{"formula": "unsupported 8-cation-layer Hf₀.₅Zr₀.₅O₂ (011) slab cleaved from the monoclinic P21/c phase", "case": "alternate-plane Hf/Zr ordering, N-for-O substitution at 1 × (2 for 3) per 38 Å² of each face", "xc": "r2SCAN+rVV10", "remark": "the same calculation in HSE06 missed its lab check; the k-mesh can miss a band edge", "ionisation energy from the bulk band edge (face with the higher vacuum level) [eV]": 5.35, "ionisation energy from the bulk band edge (face with the lower vacuum level) [eV]": 5.31}